Computed values

[HSE06@PBE] t-zirconium oxide, (1 0 0) slab, 7.2 Å film: calculated smallest direct gap = 5.374 eV [measured: ZrO2 (tetragonal, P42/nmc): smallest direct gap = 5.87 eV (film, nanostructure, 5 nm layers in Al2O3 nanolaminate, Al2O3 absorption subtracted, optical transmission and reflection)]
[LDA] CHf3N2 (space group P-3m1), (10-10) slab, 5.5 Å film: calculated band gap = 0.00 eV
[PBEsol] CMoNTi3 (space group Imm2): lattice constant a = 4.132 Å, lattice constant b = 4.212 Å, lattice constant c = 8.633 Å, density = 5.870 g/cm³, mean distance to the nearest neighbour = 2.025 Å, shortest distance between two atoms = 2.013 Å
[PBEsol+D3(BJ)] β-tellurium dioxide (space group Pbca), two-dimensional structure, 1 layer: electron affinity = 3.14 eV
[MACE-MPA-0 (machine-learned potential)] W3Mo5N8 (space group Cm), Mn substituting for W (site 1 of 3), 1 in 6 (remark: doubtful): substitution energy = -0.28 eV
[PBEsol] ordered KCl0.6Br0.4 (space group R-3m), (11-20) slab, 6.8 Å film: ionization potential = 5.52 eV
[PBEsol] cadmium(II) chloride (CdCl2), substitutional indium impurity at the cadmium site (In(Cd)) in a sheet, 14.3% In: electron affinity = 5.06 eV
[LDA] WGeSi, (110) film, about 14 Å thick, with Pt for the outermost Ge: density of states at the Fermi level = 0.460 states/eV per atom
[PBE] GaSn (space group I-4m2), (1 0 0) slab, 13.9 Å film: work function = 4.11 eV
[rev-vdW-DF2] manganese phosphorus trisulfide (MnPS3) (space group C2/m) (remark: not the ground state): energy of formation = -0.45 eV per atom
[PBEsol] BiGeTe2 (space group R-3m): lattice constant a = 4.139 Å, lattice constant c = 23.03 Å
[PBE+D3(BJ)] Pt2SSe2Te (space group Pm): lattice constant a = 4.851 Å, lattice constant b = 3.790 Å, lattice constant c = 6.577 Å, β of the conventional cell = 91.00 °